First-principles data

amorphous InGaZnO4 cooled from the melt at 3 K/ps, Ga atom (bonded to 5 O at 1.87 to 2.07 Å), defect-free, quenched sample 4; HSE06 on r2SCAN geometries (remark: such values missed their lab check; a learned potential made the glass); ⁷¹Ga quadrupole coupling constant (C_Q) 8.3 MHz